First-principles data

CeNi (R-3m) | DFT-PBEsol | energy of formation 0.19 eV/atom; vs expt.: CeNi (CrB type, Cmcm): formation enthalpy -60.6 kJ/mol
VMoB2 (Amm2) | mBEEF | energy of formation -0.66 eV/atom
K2Li4UO6 (P-3m1) | DFT-PBEsol | energy of formation -2.17 eV/atom
ordered Mg0.4Zn0.4Cd0.2Se0.8Te0.2 (Cm), Cm-ordered, unlike-pair fraction 50% | DFT (r2SCAN) | energy of formation -0.96 eV/atom
Cr3Co4Si (I4/mmm) | DFT-PBEsol | energy of formation -0.07 eV/atom
PtAl2SnO6 (R3) | DFT-PBEsol | energy of formation -1.77 eV/atom
MnGaNO (Pca2_1) | DFT (r2SCAN) (remark: not the ground state) | energy of formation -1.25 eV/atom
Ni2AgPt4 (Imm2) | PET-OMat-S (machine-learned potential) | energy of formation 0.01 eV/atom
HfTa3Nb2Ru6 (P4mm) | DFT-PBEsol | energy of formation -0.33 eV/atom
Ca2ScPt7P3 (I-4m2) | SevenNet-l3i5 (machine-learned potential) | energy of formation -1.06 eV/atom
Be2Cd3Se4Te (Imm2) | DFT-PBEsol | energy of formation -0.51 eV/atom
Ta5W4Al (P4/mmm) | DFT (r2SCAN) | energy of formation -0.13 eV/atom
AgTiTe2 (Cm) | MACE-MPA-0 (machine-learned potential) | energy of formation -0.45 eV/atom
Ge4SOTe2 (Fmm2) | DFT (r2SCAN) | energy of formation -0.23 eV/atom
Y2S2Se (Immm) | PET-OMAD-S+D3(BJ) (machine-learned potential) | energy of formation -2.13 eV/atom
Ca2Hf7O16 (R-3) | SCAN (remark: doubtful: it includes the strain energy of another functional's geometry) | energy of formation -3.86 eV/atom